Calculated properties

| formula | symmetry | theory | remark | enthalpy of mixing ΔH_mix from the P-3m1 end members Sr3P2 and Sr3As2 [meV atom⁻¹] |
|---|---|---|---|---|
| Sr3AsP | P3m1 | RPA@r2SCAN | doubtful: it includes the strain energy of another functional's geometry | 3.894 |